Cs2HgCl4 (space group P21/c) by HSE06 hybrid DFT => computed bandgap energy 4.35 eV
Ga1 Li1 Mg2 (space group Fm$\bar{3}$m, cubic) by r2SCAN meta-GGA => formation energy per atom -0.20 eV per atom
C40 TiSi2 (space group P6222) by r2SCAN meta-GGA => mass density 4.12 g/cm^3, formation energy with respect to competing phases 38 meV per atom, cohesive energy 5.18 eV per atom, electronic DOS g(E$_F$) 0.39 per eV per atom [measured: TiSi2 (orthorhombic, Fddd): density 3.9 g/cm³]
Bi1 Br1 Cl6 Pb2 (space group Immm, orthorhombic) by r2SCAN+rVV10 => net magnetic moment μ 0.00 Bohr magnetons per atom